Calculated properties

The (100) surface of Ca3Au in Pnma (11.7 Å film) was studied in rev-vdW-DF2, where its D(E) averaged from about 0.2 eV below to about 0.2 eV above EF equals 0.820 states/eV per atom.